First-principles data

At the GGA-PBE level, CsScSe2 (R-3m, no. 166) shows a volumetric mass density of 4.70 g/cm3, an E_hull (compound itself excluded from the hull) of -94 meV per atom and a cohesive energy of 4.09 eV/atom.

At the r2SCAN meta-GGA level, Fe3CoB8 (Pm) shows a volumetric mass density of 6.09 g/cm3, an E_hull (compound itself excluded from the hull) of 75 meV per atom, a cohesive energy of 5.79 eV/atom and a density of states at the Fermi energy of 0.23 per eV per atom.

At the GGA-PBE level, CsTl4Cl5 (Cmcm) shows a volumetric mass density of 5.24 g/cm3, an E_hull (compound itself excluded from the hull) of 22 meV per atom and a cohesive energy of 2.81 eV/atom.

According to r2SCAN meta-GGA, B2Os2Si (I4/mmm, no. 139) has a volumetric mass density of 13.52 g/cm3, a cohesive energy of 7.02 eV/atom and a density of states at the Fermi energy of 0.108 per eV per atom.

At the r2SCAN meta-GGA level, S2TlY (P-3m1, no. 164) shows a volumetric mass density of 5.58 g/cm3, an E_hull (compound itself excluded from the hull) of 40 meV per atom and a cohesive energy of 4.72 eV/atom.

According to GGA-PBE, TbZn2 (Imma, no. 74) has a volumetric mass density of 7.91 g/cm3, an E_hull (compound itself excluded from the hull) of -40 meV per atom and a density of states at the Fermi energy of 0.70 per eV per atom.

At the r2SCAN meta-GGA level, barium vanadium trisulfide (P6_3/mmc, no. 194) shows a volumetric mass density of 4.29 g/cm3, a cohesive energy of 4.70 eV/atom and a density of states at the Fermi energy of 0.43 per eV per atom. In the lab, BaVS3 (hexagonal, P63/mmc) shows a density of 4.28 g/cm³ (X-ray diffraction).

At the r2SCAN meta-GGA level, LuO4Ru (C2/c, no. 15) shows a volumetric mass density of 8.18 g/cm3, an E_hull (compound itself excluded from the hull) of 56 meV per atom and a cohesive energy of 5.88 eV/atom.

According to GGA-PBE, D024 HfPt3 (P63/mmc) (no spin) has a volumetric mass density of 19.28 g/cm3, a cohesive energy of 6.83 eV/atom and a density of states at the Fermi energy of 0.09 per eV per atom.

At the r2SCAN+rVV10 level, antiperovskite Ca3NSn shows a volumetric mass density of 3.64 g/cm3, a cohesive energy of 3.97 eV/atom and a density of states at the Fermi energy of 0.60 per eV per atom.

According to r2SCAN meta-GGA, CoNi3Ge3Sb (Pm) (no spin) has a volumetric mass density of 8.42 g/cm3, a cohesive energy of 4.28 eV/atom and a density of states at the Fermi energy of 0.429 per eV per atom.

According to r2SCAN+U+rVV10, Cr2O6Ta (Pna2_1, no. 33) has a volumetric mass density of 6.82 g/cm3 and an E_hull (compound itself excluded from the hull) of 6 meV per atom.